First-principles data

Crystal  System  Functional  Remark  Result
the aqueous cleavage of the Ge-H bond of Ge(SiH3)3-H (a cluster model of SiGe) by HF2⁻ with NH4⁺  3 further explicit waters, etchant at 1 mol/L, its parts already together, direct path with no adduct  ωB97M-V/SMD//B3LYP-D4  this method missed its lab check; the change with temperature is unreliable; ωB97M-V's barriers for Ge and SiGe are far above those from measured etch rates  Gibbs energy barrier at 80 °C (largest rise from the reactants or any minimum reached first) 144.4 kJ/mol; log10 of the Eyring rate per bond in s⁻¹ (80 °C, 1 mol/L of preassociated etchant) -8.5
aqueous cleavage of the Si-Si bond of Si(OH)-Si at a corner of a ten-atom cage cut from silicon and capped with H, as on a (111) face (a cluster model of silicon) by water (helped by H3PO4)  3 additional explicit H₂O, etchant at 1 mol L⁻¹, associative reaction path  ωB97M-V/SMD//B3LYP-D4  this method missed its lab check; the change with temperature is unreliable  Gibbs energy barrier at 80 °C (largest rise from the reactants or any minimum reached first) 113.5 kJ/mol; log10 of the Eyring rate per bond in s⁻¹ (80 °C, 1 mol/L of etchant) -3.9; Gibbs energy barrier at 160 °C (largest rise from the reactants or any minimum reached first) 129.6 kJ/mol; log10 of the Eyring rate per bond in s⁻¹ (160 °C, 1 mol/L of etchant) -2.7
the aqueous cleavage of the Ti-O bond of Ti(OSiH3)2(OH)-OSiH3 (a cluster model of a silicate of Ti) by HCl  3 further explicit waters, etchant at 1 mol/L, its parts already together, a path on which the metal first binds the new group  ωB97M-V/SMD//B3LYP-D4  this method missed its lab check; the change with temperature is unreliable; the metal has fewer neighbors than in many solids, so may react far more easily than its film; the metal may hold too few waters; ωB97M-V's barriers on metals are below measured ones; forms with a further bridge, which can be much lower, were left out  Gibbs energy barrier at 80 °C (largest rise from the reactants or any minimum reached first, even off the path) 57.7 kJ/mol; log10 of the Eyring rate per bond in s⁻¹ (80 °C, 1 mol/L of preassociated etchant) 4.3
the aqueous cleavage of the Si-H bond of Si(OSiH3)2(SiH3)-H (a cluster model of silicon's native oxide) by HF2⁻  3 further explicit waters, etchant at 1 mol/L, associative path  ωB97M-V/SMD//B3LYP-D4  this method missed its lab check; the change with temperature is unreliable  Gibbs energy barrier at 80 °C (largest rise from the reactants or any minimum reached first) 68.7 kJ/mol; log10 of the Eyring rate per bond in s⁻¹ (80 °C, 1 mol/L of etchant) 2.7
cleavage of Si(SiH3)(OH)2-H at the Si-H bond by HF in the presence of H3O⁺ in aqueous solution, as a model of silicon  3 extra explicit H2O, [preassociated etchant] = 1 M, associative mechanism  ωB97M-V/SMD//B3LYP-D4  this method missed its lab check; the change with temperature is unreliable  Gibbs energy barrier at 80 °C (largest rise from the reactants or any minimum reached first) 77.4 kJ/mol; log10 of the Eyring rate per bond in s⁻¹ (80 °C, 1 mol/L of preassociated etchant) 1.4
aqueous ScF2(H2O)-NHSc(OH)2(H2O) + HCl reaction (Sc–N cleavage, ScN cluster model)  3 more waters included explicitly, 1 mol dm⁻³ etchant with its components already associated, metal first takes up the new ligand  ωB97M-V/SMD//B3LYP-D4  this method missed its lab check; the change with temperature is unreliable; the metal has fewer neighbors than in many solids, so may react far more easily than its film; the metal may hold too few waters; ωB97M-V's barriers on metals are below measured ones; forms with a further bridge, which can be much lower, were left out  Gibbs energy barrier at 80 °C (largest rise from the reactants or any minimum reached first) 61.2 kJ/mol; log10 of the Eyring rate per bond in s⁻¹ (80 °C, 1 mol/L of preassociated etchant) 3.8
the aqueous oxidation of the Si-Si bond of SiH(OH)-Si on an edge of a ten-atom cage cut from silicon and capped with H, as on a (100) face (a cluster model of silicon) by ClO⁻  3 further explicit waters, etchant at 1 mol/L, multistep oxidation  ωB97M-V/SMD//B3LYP-D4  this method missed its lab check; the change with temperature is unreliable; only the oxidant's O transfer was searched, and its Cl transfer may be much faster  Gibbs energy barrier at 80 °C (largest rise from the reactants or any minimum reached first) 49.2 kJ/mol; log10 of the Eyring rate per bond in s⁻¹ (80 °C, 1 mol/L of etchant) 5.6
NH3-promoted Si–N hydrolysis of the silicon nitride model cluster Si(NH2)2(OH)-NH2 in water  1 M etchant, +3 explicit H2O, direct reaction, no adduct formed  ωB97M-V/SMD//B3LYP-D4  this method missed its lab check; the change with temperature is unreliable; ωB97M-V's Si-N barriers are far below those from measured etch rates  Gibbs energy barrier at 80 °C (largest rise from the reactants or any minimum reached first) 69.1 kJ/mol; log10 of the Eyring rate per bond in s⁻¹ (80 °C, 1 mol/L of etchant) 2.6